First-principles data

| formula | space group | case | theory | remark | result |
|---|---|---|---|---|---|
| gaseous CrO2(CH3O)Cl | - | - | ωB97X-D3(BJ) | - | dipole moment μ 3.19 D |
| polar orthorhombic (Pca21) HfO2 with Ca on 3.12% of the cation sites and W on 3.12% of the cation sites | - | stress-free, one quasi-random Hf30CaWO64 cell, single domain, axis 1 the long one and 3 along the polarization as counted from fluorite | r²SCAN+rVV10 | not checked against measurements | piezoelectric coefficient e33 -1.43 C/m2; piezoelectric coefficient e31 -1.88 C/m2; piezoelectric coefficient e32 -1.50 C/m2; piezoelectric coefficient e15 -0.26 C/m2; piezoelectric coefficient e24 0.64 C/m2 |
| cleavage of the Mo–O bond by H3PO4 in water for the MoO2(OH)-OMoO2OH cluster model of MoO3 | - | 4 further explicit waters, etchant at 1 mol/L, a path on which the metal first binds the new group | r²SCAN-D4/SMD//B3LYP-D4 | this method missed its lab check; the change with temperature is unreliable; the metal has fewer neighbors than in many solids, so may react far more easily than its film; the metal may hold too few waters; ωB97M-V's barriers on metals are below measured ones; forms with a further bridge, which can be much lower, were left out | log10 of the per-bond transition state theory rate in s⁻¹ at 80 °C in 1 M etchant 6.8; log10 of the per-bond transition state theory rate in s⁻¹ at 160 °C in 1 M etchant 7.7 |
| clean (111) surface of copper | - | band of the bend of CH bonded to two C (the 3rd highest in wavenumber of 8 such; 2 modes per cell) at the reacting site after the step aniline → NHPh* + H* (aniline dissociates at a bond to H), 0.9 nm² cell | r²SCAN+rVV10 | not checked against measurements; the product may have lower forms | infrared intensity per cell for polarization perpendicular to the surface 0.9 km/mol |
| transfer of one chlorine atom from AlCl3* to the surface, leaving AlCl2*, on Al/Ir-terminated IrAl(110) with Ir preadsorbed at an areal density of 15.6 nm⁻² | - | 1.02 nm² cell | harmonic transition-state theory on r²SCAN+rVV10//rev-vdW-DF2 | the same calculation in rev-vdW-DF2 missed its lab check on clean surfaces' barriers; an adsorbed state may be short-lived; may be too fast, as any rise to the separated fragments isn't counted | log₁₀ of the forward rate constant kf (s⁻¹) at 200 °C 9.8; log₁₀ of the forward rate constant kf (s⁻¹) at 300 °C 10.3; log₁₀ of the forward rate constant kf (s⁻¹) at 400 °C 10.6 |
| gaseous Mo(NH2NH)Br3 | - | - | ωB97M-V//ωB97X-D3(BJ) | the singlet is spin-contaminated, so the true gap may be twice this | singlet–triplet gap (ES − ET) 33.3 kJ mol⁻¹ |
| m-HfO2(-111) bearing 2.3 nm⁻² terminal and 2.3 nm⁻² bridging OH, then with Br substituted for OH at 0.8 nm⁻² | - | recoil ejection of Hf from the surface, kick along the outward normal to the Hf atom, which has 6 Hf-O and 1 Hf-Br bonds to the surface and lies 2.12 Å below the highest atom, 1.31 nm² cell at 0 K | PBEsol on r²SCAN geometries | not checked against measurements | rigid dissociation energy for loss of neutral Hf (no atoms relaxed) 24.79 eV |
| gaseous SnCl3(hfac) | - | name: trichloro(hexafluoroacetylacetonato)tin | ωB97M-V without VV10//ωB97X-D3(BJ) | - | μ 2.99 D |
| SiH2Cl2 adsorbed on a β-Si3N4(10-10) surface terminated with 4.5 NH2 nm⁻² and 4.5 NH nm⁻² | - | coverage 0.76 per nm², intact | r²SCAN+rVV10 | not checked against measurements | adsorption energy, defined as E(adsorbate/surface) − E(surface) − E(free adsorbate) -0.91 eV |
| SnF4(001) | - | ligand transfer F* + AlCl(CH3)2 → Cl* + AlF(CH3)2, which hands Cl to a top Sn atom (originally bonded to 6 F), 1.65 nm² cell | transition-state theory on HSE06-D3(BJ)//r²SCAN+rVV10 | r2SCAN+rVV10 missed its lab check on barriers; a higher saddle may lie on the way; the products lie above the transition state | log10 k (k in s⁻¹) at 150 °C, starting from the adsorbed state 8.6; log10 k (k in s⁻¹) at 250 °C, starting from the adsorbed state 9.3; log10 k (k in s⁻¹) at 350 °C, starting from the adsorbed state 9.8 |
| amorphous In-Ga-Zn oxide (In:Ga:Zn = 5:1:6) | - | O atom (bonded to 2 In and 2 Zn; 2.91 Å from the defect) at an O vacancy holding one H (charge +1; as H on metal; the missing O was bonded to 4 Zn; nearest metals Zn at 1.9 Å, Zn at 1.9 Å, Zn at 1.9 Å, Zn at 2.2 Å and Ga at 3.4 Å) | r2SCAN | such values missed their lab check; a learned potential made the glass | ¹⁷O quadrupole coupling constant (C_Q) -1.84 MHz; asymmetry parameter η of the electric field gradient tensor 0.29 |
| sapphire (alumina) | - | zinc-for-aluminum substitution adjacent to a chlorine-for-oxygen substitution, charge +1, spin 1/2, about C1 symmetry, nucleus: Al with 6 O at 1.82 to 2.01 Å, 1.87 Å from the atom with the most spin | r²SCAN on HSE06 geometries | - | e²qQ/h of ²⁷Al -2.88 MHz; Voronoi atomic spin population ρ -0.008 electrons |
| reaction Al(CH3)* + H* → Al* + CH4* on Al/Cu-terminated θ-CuAl2(101) | - | - | rev-vdW-DF2 | this method puts whole depositions too far uphill | energy change of the surface reaction, each species adsorbed on its own -0.06 eV |
| Sb_3/F-TiN(111) (full F layer on the next N sites) | - | lowest form found, unreacted with the surface | PBEsol | the same calculation in r2SCAN+rVV10 missed its lab check; rests on an intact structure that is metastable against reacting with the surface; an idealized termination | cluster binding energy per atom vs. separated adatoms on the surface (positive = bound) 2.04 eV; dissociation energy for loss of one atom as an isolated adatom 2.62 eV |
| gaseous SiH3(NSi2H6) | - | name: trisilylamine (TSA) | binary-encounter-Bethe (BEB) theory on G0W0 levels//ωB97X-D3(BJ) | not checked against measurements | total cross section for ionization by electron impact at 12 eV 0.236 Å²; total cross section for ionization by electron impact at 15 eV 2.05 Å²; total cross section for ionization by electron impact at 20 eV 5.93 Å²; total cross section for ionization by electron impact at 30 eV 11.2 Å²; total cross section for ionization by electron impact at 50 eV 14.6 Å²; total cross section for ionization by electron impact at 70 eV 14.9 Å² |
| H2O on Ru(10-15) precovered with 1.8 ethylbenzene molecules per nm² | - | 1.69 nm² cell, PhEt: ethylbenzene | RPBE//rev-vdW-DF2 | the same calculation in rev-vdW-DF2 missed its lab check on clean surfaces | energy of adsorption (negative = exothermic) -0.14 eV |
| SiH3CH3 on Ni/Si-terminated NiSi(111) with 6.9 preadsorbed Cl atoms/nm² | - | 1.16 nm² cell | r²SCAN+rVV10//rev-vdW-DF2 | the same calculation in rev-vdW-DF2 missed its lab check on clean surfaces; it binds differently on the clean surface | ΔΔE_ads vs. clean surface (positive = weaker binding) -0.08 eV |
| MgZn7Se8 | F-43m, No. 216 | scandium-for-zinc substitution, an ordered alloy, on the 4b site with 4 Se neighbours at a mean 2.47 Å | r²SCAN with HSE06 band edges | a further charge may be stable; this method missed its lab check | q_max (stable charge states) 1 e; lowest stable charge state q 0.00 e |
| gas-phase conversion of SiH2FI to SiH2F2 via protonolysis by HF with release of HI | - | - | PBE0-D3(BJ)//ωB97X-D3(BJ) | the same calculation in ωB97M-V missed its lab check on activation energies | enthalpy of activation at 298 K (singlet pathway, from separated reactants) 77.6 kJ mol⁻¹ |
| gallium nitride | - | iron-for-gallium substitution adjacent to an arsenic-for-nitrogen substitution, charge +2, spin 5/2, about Cs symmetry, nucleus: N with 1 Fe at 1.91 Å and 3 Ga at 1.95 to 1.99 Å, 1.91 Å from the atom with the most spin, mean of 2 alike | HSE06 | a state with opposed spins is lower; not HSE06's ground state | integrated p spin density inside the atomic PAW sphere 0.099 electrons |
| titanium trialuminide | I4/mmm, No. 139 | vacancy-mediated iridium diffusion, starting from Ir on Al's site and a vacancy of Al, whose lowest pair has Ir moved to Ti's site, rich limits set by the pure elements or spontaneous vacancies, ignoring other compounds | RPBE on r²SCAN geometries | the same calculation in r2SCAN missed its lab check; diffusion in real samples may be far faster | activation energy for diffusion including vacancy formation in the titanium-rich limit 2.79 eV; activation energy for diffusion including vacancy formation in the aluminum-rich limit 3.31 eV |
| a single Si adatom on diamond(111), with one H on each top C atom | - | - | rev-vdW-DF2 | not checked against measurements | Ead, free-atom reference (negative for exothermic adsorption) -0.505 eV |
| GaSb (F-43m) with 6.25% of the Ga atoms replaced by Sn (1.1×10²¹ cm⁻³) | - | periodic array of neutral dopants, at the undoped r2SCAN+rVV10 lattice, no spin-orbit coupling | LAK on r²SCAN geometries | not checked against measurements | v_doped/v_undoped (band velocity at the Fermi surface, supercell folding corrected) 1.01; Bloch spectral weight of the unfolded band at the Fermi level EF 86 %; Sn character of the band at the Fermi surface 8.7 %; host band weight on the substitution site before doping (at the Fermi surface) 2.9 % |
| SrO-terminated tetragonal SrTiO3 (001), originally clean, after adsorbing 9.9 HBr per square nanometre | - | 1.21 nm² cell | r²SCAN+rVV10 | a lower structure may exist; a rebuilt layer, which a real surface needn't reach; from a provisional projection | ICOHP_avg(Br–Sr) for introduced Br bound to 3 Sr (the highest of them more than 0.6 Å above that Br) -0.84 eV; mean ICOBI bond order of Br–Sr bonds for an added Br atom bound to 3 Sr with at least one of them over 0.6 Å higher than itself 0.13 |
| reaction Ti(CH3)2Cp2* → Ti(CH2)(CH3)Cp2* + H* on Si-terminated C54-TiSi2(111) precovered with 2.8 (Cp) per nm² | - | 1.82 nm² cell | harmonic transition-state theory on optB88-vdW//rev-vdW-DF2 | the same calculation in rev-vdW-DF2 missed its lab check on clean surfaces' barriers; the layer rearranges into a higher form than its reference, and a lower one may exist; may be too fast, as any rise to the separated fragments isn't counted | log₁₀ of the forward rate constant kf (s⁻¹) at 200 °C 1.0; log₁₀ of the forward rate constant kf (s⁻¹) at 300 °C 2.8; log₁₀ of the forward rate constant kf (s⁻¹) at 400 °C 4.1 |
| molybdenum disilicide | I4/mmm, No. 139 | vacancy-mediated hafnium diffusion, on Mo's site, paired with a vacancy of Mo | optB86b-vdW on r²SCAN geometries | not checked against measurements; may not be converged with the cell's size | impurity–vacancy binding energy (positive if attractive) 0.09 eV |
| Hf | P63/mmc | In migration by the vacancy mechanism, on Hf's site, paired with a vacancy of Hf | RPBE on r²SCAN geometries | the same calculation in r2SCAN missed its lab check on differences between solutes | activation energy of diffusion with equilibrium vacancies 3.05 eV; diffusion activation energy at constant vacancy concentration 0.80 eV |
| amorphous In-Zn-O with In:Zn = 1:5 | - | O atom (bonded to 1 In and 3 Zn; 2.96 Å from the defect) at an O vacancy holding one H (charge +1; as H on metal; the missing O was bonded to 4 Zn; nearest metals Zn at 1.9 Å, Zn at 2.0 Å, Zn at 2.0 Å, Zn at 2.6 Å and In at 3.0 Å) | r2SCAN | such values missed their lab check; a learned potential made the glass | ¹⁷O quadrupole coupling constant (C_Q) 2.39 MHz; asymmetry parameter η of the electric field gradient tensor 0.41 |
| (110) face of bare niobium | - | ordered monolayer of the carboxylic acid C7H6O2 (R-COOH → RCOO* + ½ H2, R = phenyl), 4.34 molecules per nm², 2 per cell | rev-vdW-DF2 | a carboxylate has bent over, and binds through its carbon too | average number of bonds formed with the substrate 8 per molecule; average O(molecule)–Nb(surface) bond distance 2.20 Å; average C(molecule)–Nb(surface) bond distance 2.51 Å |
| niobium nitride | P-6m2, No. 187 | vacancy-mediated scandium diffusion, on Nb's site, paired with a vacancy of Nb | RPBE on r²SCAN geometries | the same calculation in r2SCAN missed its lab check | diffusion activation energy at constant vacancy concentration 2.42 eV |
| a-Al2O3/a-InGaZn4O7 stack | - | Zn atom (bonded to 3 O at 1.86 to 1.91 Å; 3.0 Å from the defect's centre; 1.6 Å into the amorphous InGaZn4O7 from the interface) at an O vacancy with added S (charge +6; 0.9 Å into the amorphous Al2O3 from the interface) in a stack | PBEsol ΔSCF on HSE06 geometries | atoms' shifts narrowly missed their lab check; one small model of the interface; includes a wider rearrangement of the stack; an unsure alignment; atoms move off their sites; the passivant doesn't stay bonded at the defect | Zn 2p CLS vs. the same atom with the defect absent 1.28 eV; Zn 2p ΔBE, initial-state part (with defect minus without, same atom) 1.58 eV; core-hole screening contribution to the Zn 2p shift with respect to the same atom in the absence of the defect -0.30 eV |
| O_i defect in amorphous Ga-Zn oxide, cation ratio Ga:Zn = 1:1 | - | mean over sites | r²SCAN + transition-state theory | a learned potential made the glass; not checked against measurements; it may sooner change its charge at most sites; a lower hop is often missed | log₁₀(k/s⁻¹) for lowest-barrier transfer of the O–O bond to a new O pair, q = 0, 100 °C 0.0; log₁₀(k/s⁻¹) for lowest-barrier transfer of the O–O bond to a new O pair, q = 0, 250 °C 3.7; log₁₀(k/s⁻¹) for lowest-barrier transfer of the O–O bond to a new O pair, q = 0, 400 °C 5.8 |